Simulation summary

OH-terminated amorphous HfO2 (6.7 OH nm⁻²), tetraisopropoxohafnium adsorbed on a full inhibitor layer of (dimethylamino)trimethylsilane (bound by SiMe3(NMe2) + H* → SiC3H9* + C2H7N; 2.5 per nm²), 1.19 nm² cell
functional: HSE06-D3(BJ)//r2SCAN+rVV10
remark: not checked against measurements; crowded by its periodic images; one patch of a glass that a learned potential made
molecular E_ads, negative for exothermic adsorption: -1.18 eV

native cobalt oxide, modelled as wurtzite CoO(0001) with 5.7 bridging OH/nm², MoCl5 adsorbed on a full inhibitor layer of butylphosphonic acid (bound by BuPO3H2 → PC4H10O3* + H*; 2.8 per nm²), 1.40 nm² cell
functional: rev-vdW-DF2//r2SCAN+rVV10
remark: not checked against measurements; this method nearly closes the oxide's gap
molecular E_ads, negative for exothermic adsorption: -1.64 eV